formula	case	functional	remark	core-level Zn 2p3/2 binding energy (from the vacuum level of the adsorbate-free surface, calibrated to one measured line) [eV]
bare (10-10) facet of hexagonal wurtzite ZnO	surface Zn atom (bonded to 4 O, and to Ti of the adsorbate; 1.4 Å below the adsorbate-free surface's top heavy atom) beside the adsorbed product of the step Ti(OiPr)4 → Ti(OiPr)3* + OiPr*, coverage 0.75 per nm²	PBEsol ΔSCF on r2SCAN+rVV10 geometries	its lab check passed, but had no case like this; its calibration, in a metal, may not carry over; the product may have lower forms	1026.67